β-silicon nitride, Sc at the Si position, charge -1, no free-carrier scattering, 1e20 defects/cm³ by PBEsol (partly with r2SCAN force constants) + T-matrix and Boltzmann transport (remark: the same calculation in r2SCAN missed its lab check on dopants that give free carriers; the defect's scattering is probably a little low; this method makes the pure crystal's conductivity far too high) => mean phonon-defect scattering rate (2 THz) 2.4 ns⁻¹, mean phonon-defect scattering rate (3 THz) 30 ns⁻¹, mean phonon-defect scattering rate (4 THz) 110 ns⁻¹, mean phonon-defect scattering rate (6 THz) 200 ns⁻¹, mean phonon-defect scattering rate (8 THz) 170 ns⁻¹, mean phonon-defect scattering rate (12 THz) 110 ns⁻¹
periclase (magnesium oxide), interstitial Cu, charge +1, no free-carrier scattering, 1e20 defects/cm³ by PBEsol (partly with r2SCAN force constants) + T-matrix and Boltzmann transport (remark: the same calculation in r2SCAN missed its lab check on dopants that give free carriers; the defect's scattering is probably a little low; rough, as an atom is too loosely held to be harmonic) => mean phonon-defect scattering rate (2 THz) 850 ns⁻¹, mean phonon-defect scattering rate (3 THz) 540 ns⁻¹, mean phonon-defect scattering rate (4 THz) 290 ns⁻¹, mean phonon-defect scattering rate (6 THz) 300 ns⁻¹, mean phonon-defect scattering rate (8 THz) 180 ns⁻¹, mean phonon-defect scattering rate (12 THz) 290 ns⁻¹
ZnInGaO₄ (indium gallium zinc oxide) in R3m, P at the Zn position, ordered model, charge +3, no free-carrier scattering, 1e20 defects/cm³ by PBEsol (partly with r2SCAN force constants) + T-matrix and Boltzmann transport (remark: the same calculation in r2SCAN missed its lab check on dopants that give free carriers; the defect's scattering is probably a little low; the real, disordered material conducts heat much less well) => mean phonon-defect scattering rate (0.5 THz) 0.12 ns⁻¹, mean phonon-defect scattering rate (1 THz) 2.0 ns⁻¹, mean phonon-defect scattering rate (1.5 THz) 12 ns⁻¹, mean phonon-defect scattering rate (2 THz) 84 ns⁻¹, mean phonon-defect scattering rate (3 THz) 110 ns⁻¹, mean phonon-defect scattering rate (4 THz) 120 ns⁻¹
bixbyite In2O3 in Ia-3, Cu on In's site, S6-symmetric In site, neutral, 2 unpaired electrons, 1e20 defects/cm³ by PBEsol (partly with r2SCAN force constants) + T-matrix and Boltzmann transport (remark: the same calculation in r2SCAN missed its lab check; leaves out scattering by the defect's spin or reorientation) => mean phonon-defect scattering rate (0.5 THz) 0.013 ns⁻¹, mean phonon-defect scattering rate (1 THz) 0.17 ns⁻¹, mean phonon-defect scattering rate (1.5 THz) 0.77 ns⁻¹, mean phonon-defect scattering rate (2 THz) 2.4 ns⁻¹, mean phonon-defect scattering rate (3 THz) 25 ns⁻¹, mean phonon-defect scattering rate (4 THz) 39 ns⁻¹
zinc-blende GaAs in F-43m, interstitial Li, charge +1, no free-carrier scattering, 1e20 defects/cm³ by HSE06 (partly with r2SCAN force constants) + T-matrix and Boltzmann transport (remark: the same calculation in r2SCAN missed its lab check on dopants that give free carriers; the defect's scattering is probably a little low) => mean phonon-defect scattering rate (0.5 THz) 0.0020 ns⁻¹, mean phonon-defect scattering rate (1 THz) 0.049 ns⁻¹, mean phonon-defect scattering rate (1.5 THz) 0.48 ns⁻¹, mean phonon-defect scattering rate (2 THz) 6.0 ns⁻¹, mean phonon-defect scattering rate (3 THz) 29 ns⁻¹, mean phonon-defect scattering rate (4 THz) 4.4 ns⁻¹
β-gallium oxide, Nb at the Ga position, octahedral Ga site, charge +2, no free-carrier scattering, 1e20 defects/cm³ by HSE06 (partly with r2SCAN force constants) + T-matrix and Boltzmann transport (remark: the same calculation in r2SCAN missed its lab check on dopants that give free carriers; the defect's scattering is probably a little low; the longest shear waves are probably too slow) => mean phonon-defect scattering rate (1 THz) 1.0 ns⁻¹
3C-silicon carbide in F4̄3m, Ni at the Si position, charge -1, 3 unpaired electrons, no free-carrier scattering, 1e20 defects/cm³ by HSE06 (partly with r2SCAN force constants) + T-matrix and Boltzmann transport (remark: the same calculation in r2SCAN missed its lab check on dopants that give free carriers; the defect's scattering is probably a little low; leaves out scattering by the defect's spin or reorientation; from a small supercell, whose images affect the defect strongly) => mean phonon-defect scattering rate (2 THz) 0.15 ns⁻¹, mean phonon-defect scattering rate (3 THz) 1.1 ns⁻¹, mean phonon-defect scattering rate (4 THz) 6.1 ns⁻¹, mean phonon-defect scattering rate (6 THz) 260 ns⁻¹, mean phonon-defect scattering rate (8 THz) 93 ns⁻¹, mean phonon-defect scattering rate (12 THz) 79 ns⁻¹
wurtzite GaN in P63mc, Rh on Ga's site, charge +2, no free-carrier scattering, 1e20 defects/cm³ by HSE06 (partly with r2SCAN force constants) + T-matrix and Boltzmann transport (remark: the same calculation in r2SCAN missed its lab check on dopants that give free carriers; the defect's scattering is probably a little low; from a small supercell, whose images affect the defect strongly) => mean phonon-defect scattering rate (1 THz) 0.030 ns⁻¹, mean phonon-defect scattering rate (1.5 THz) 0.18 ns⁻¹, mean phonon-defect scattering rate (2 THz) 0.74 ns⁻¹, mean phonon-defect scattering rate (3 THz) 13 ns⁻¹, mean phonon-defect scattering rate (4 THz) 88 ns⁻¹, mean phonon-defect scattering rate (6 THz) 55 ns⁻¹